Calculated properties

According to PBEsol at r2SCAN's lattice, a pair made of a silicon-on-aluminum substitution and hydrogen in an interstitial position in zinc blende aluminium arsenide (charge state 0, C_3v symmetry) has a bond length r(H–Si) at the defect centre (64-site cell, one-point Brillouin-zone sampling) of 1.576 Å.